DFT results

the monoclinic TaNbCN (010) surface in Cm, No. 8 (slab thickness = 7.5 Å) was studied in PBE, where its density of states within about 0.2 eV of the Fermi level equals 0.688 states/eV per atom.
tetragonal tin germanide SnGe in I-4m2, No. 119 was studied in PBE, where its volume equals 24 Å³/atom.
Within PBEsol, orthorhombic iron cobalt boride FeCoB in Fmmm, No. 69 (remark: doubtful) is found to have a density of states within about 0.2 eV of the Fermi level of 0.828 states/eV per atom.
Within PBEsol, an atomically thin sheet of trigonal platinum sulfide PtS2 in P-3m1, No. 164 (4-layer-thick film) is found to have an electron affinity of 5.1 eV.
Within r2SCAN, the tetragonal SiSe2 (110) surface in I-42d, No. 122 (slab thickness = 10.0 Å) is found to have an ionization energy of 6.5 eV.
orthorhombic silver cadmium aluminum telluride AgCd2AlTe4 in Pmm2, No. 25 was studied in r²SCAN+rVV10 (remark: doubtful: the average over energy may be far from the value at the Fermi level itself, and can even change the other way), where its density of states within about 0.4 eV of the Fermi level equals 0.022 states/eV per atom.
Within r2SCAN, a (0001) thin film of Ag (thickness ~7 Å, Cu replacing the outermost Ag atoms) is found to have a calculated band gap of 0.0 eV.
the orthorhombic magnesium iron fluoride MgFeF4 (100) surface in Cmmm, No. 65 (slab thickness = 6.7 Å) was studied in PBEsol, where its calculated band gap equals 0.2 eV.
A sheet of Ti2Cl3Br3 in Cm (1 layer) was studied in PBE+D3(BJ), where its cleavage energy equals 0.2 J/m2.
An atomically thin sheet of trigonal Sc2Ge2S5 in P-3m1, No. 164 (number of layers: 1) was studied in HSE06, where its electron affinity equals 4.8 eV.
tetragonal Hf3ZrSi4Se2S2 in I4mm, No. 107 was studied in r2SCAN, where its energy of mixing from Zr2Si2SeS and Hf2Si2SeS in the P4mm structure equals 0.171 meV/atom.
Within PBEsol, V_Mg^{0} (next to 1 S and 3 Te) in trigonal Mg2STe in P3m1, No. 156 (36-atom simulation cell) (remark: doubtful) is found to have a net spin moment of the cell of 0.194 μB and a largest spin moment on one atom of 0.027 μB.